DFT results

Formula  Symmetry  System  Functional  Theoretical VBM–CBM gap [eV]
BaPtGe3  I4mm  (100) surface, 9.1 Å film  BEEF-vdW  0.00
Zr3TaSe8  R-3m  2D form, 1 layer  mBEEF  0.00
SrTe2  C2/c  -  DFT-HSE06  0.74
CoNiGe  Pmc21  -  HISS  0.00
CaCu2Si  R-3m  (11-20) surface, 6.1 Å film  DFT-HSE06  0.00
Ru3GaAl2  Cmmm  (010) surface, 12.6 Å film  DFT-HSE06  0.00
CsLiSnCl6(11-20)  P312  13.0 Å film  sX-LDA  2.55
Y2AgSe(110)  Cmcm  3.9 Å film  DFT-PBEsol  0.00
Rb2HgGeSe4(100)  I-4  7.7 Å film  DFT-HSE06  2.28
NaLiTe(010)  Pnma  6.8 Å film  GAM  1.75
ZrFeNiSi2  I-4m2  (100) surface, 7.4 Å film  DFT-HSE06  0.00
ordered Cd0.5Hg0.5S  -  film, in (100) orientation,, about 10 Å thick ({110} on the underlying cubic axes), with Te for the outermost S  sX-LDA  0.96